monoclinic AsGa₃P₂ (Cc, no. 9), (010) surface, 11.7 Å film | HSE06 | nearest-neighbor distance averaged over all atoms: 2.363 Å | z_max − z_min of the slab's atomic positions: 10.29 Å | shortest interatomic contact: 2.320 Å
tetragonal intermetallic AuAgIn (I4mm, no. 107), (110) surface, 15.2 Å film | HSE06 | theoretical E_g: 0.00 eV
orthorhombic CrGe₂ (chromium germanide) (Pnma, no. 62), (001) surface, 4.1 Å film | HSE12 | theoretical E_g: 0.00 eV
triclinic Cd₄GaP₇ (cadmium gallium phosphide) (P1, no. 1), far pair | r2SCAN+rVV10 (remark: doubtful: it includes the strain energy of another functional's geometry) | energy of the pair relative to the two isolated defects: -0.260 eV
MnAl3, (100) film, about 9 Å thick, with In for the outermost Al | LDA (remark: doubtful) | electronic density of states near the Fermi level (within about 0.2 eV): 0.542 states/eV per atom | spin polarization P close to the Fermi level: -13.89 % | largest on-site spin moment: 3.099 Bohr magnetons
cubic intermetallic Pd₃Cu (Pm-3m, no. 221) | HISS | electronic density of states near the Fermi level (within about 0.2 eV): 0.667 states/eV per atom
tetragonal intermetallic Hf₂Au₂In (P4₂/mnm, no. 136) | PBEsol | lowest optical phonon frequency at Γ (imaginary shown as negative): 55.71 cm^-1
hexagonal AgAuAl₂O₄ (silver gold aluminum oxide) (P-6m2, no. 187) | PBEsol (remark: without LO-TO splitting) | highest optical phonon frequency at Γ: 777 cm^-1
GdLa₂O₃ (gadolinium lanthanum oxide), film with its surfaces parallel to the (10-10) planes, about 9 Å thick (on the ordered crystal's own axes), with Lu for the outermost La | r²SCAN | theoretical E_g: 0.00 eV
monoclinic intermetallic LaY₂Fe₄Ni₅ (C2, no. 5) | BEEF-vdW (remark: doubtful: it includes the strain energy of another functional's geometry) | ΔH_f: -0.20 eV atom⁻¹
rhombohedral intermetallic Ag₃Cu₃Al (R3m, no. 160), Pd_Ag (site 3 of 3), 1 in 12 | HSE06 | substitutional energy: -0.64 eV
monoclinic intermetallic Ta₆Ru₅Rh (C2/m, no. 12), (100) surface, 18.7 Å film | r²SCAN | γ_surf: 3.00 J/m2